Computed values

formula, symmetry, case, method, remark, highest phonon wavenumber at q = 0 (without LO–TO splitting) [cm-1]
HfWSn, I4/mmm, -, DFT-HSE06, without LO-TO splitting, 212
V3W5, Im-3m, -1.5% biaxial strain in the (110) plane, PET-OMat-S (machine-learned potential), without LO-TO splitting, 305
AgCuAl2, I4/mmm, -, DFT-PBEsol, without LO-TO splitting, 287
Cs2ZnCl4, I4/mmm, -, DFT-PBEsol, without LO-TO splitting, 230